DFT (PBEsol) gives AuBSe2 (I-42d, tetragonal) a frequency of the lowest Γ-point optical mode (negative values denote imaginary frequencies) of -26.99 1/cm.

WC predicts that LiMgHgSb (F-43m, cubic) has a frequency of the lowest Γ-point optical mode (negative values denote imaginary frequencies) of 75.24 1/cm.

DFT (r2SCAN) predicts that ordered Sn0.125Ge0.75Si0.125 (R3m, rhombohedral) has a frequency of the lowest Γ-point optical mode (negative values denote imaginary frequencies) of 50.86 1/cm.

r2SCAN+D3(BJ) gives ordered Al0.25Ga0.75N (I-42m, tetragonal) a frequency of the lowest Γ-point optical mode (negative values denote imaginary frequencies) of 209.8 1/cm, a one-third of the trace of the high-frequency dielectric tensor of 5.084, a polarization-averaged long-wavelength refractive index of 2.255 and an optical birefringence (extraordinary minus ordinary) of -0.002.

rVV10 gives ordered W0.5Mo0.5Se2 (Cm, monoclinic) (at 2 GPa) a frequency of the lowest Γ-point optical mode (negative values denote imaginary frequencies) of 97.18 1/cm.

DFT (r2SCAN) gives AuSbS (Pmn21, orthorhombic) (remark: doubtful: it relaxed to a cell whose proportions differ from the given one's by over 8%) a frequency of the lowest Γ-point optical mode (negative values denote imaginary frequencies) of 12.37 1/cm.

DFT (PBEsol) predicts that Ca3PBr3 (Pm-3m, cubic) (uniaxial ε_[001] = -1.5%, ε⊥ = 0) has a frequency of the lowest Γ-point optical mode (negative values denote imaginary frequencies) of 33.64 1/cm, a one-third of the trace of the high-frequency dielectric tensor of 5.252 and a polarization-averaged long-wavelength refractive index of 2.292.

MACE-MPA-0 (machine-learned potential) predicts that YAuSn (P63mc) has a frequency of the lowest Γ-point optical mode (negative values denote imaginary frequencies) of 63.88 1/cm.

DFT (r2SCAN) predicts that Ti4PAsBiSb (P2/m, monoclinic) has a frequency of the lowest Γ-point optical mode (negative values denote imaginary frequencies) of 66.71 1/cm.

DFT (r2SCAN) gives BaLaO (P4/nmm, tetragonal) a frequency of the lowest Γ-point optical mode (negative values denote imaginary frequencies) of 18.81 1/cm.

DFT (PBEsol) gives CaIn2S3O (Cm, monoclinic) a frequency of the lowest Γ-point optical mode (negative values denote imaginary frequencies) of 76.90 1/cm, a one-third of the trace of the high-frequency dielectric tensor of 5.952 and a polarization-averaged long-wavelength refractive index of 2.440.

rigid-ion Morse (force field) predicts that Sr3Sc2O6 (I4/mmm, tetragonal) has a frequency of the lowest Γ-point optical mode (negative values denote imaginary frequencies) of 60.20 1/cm.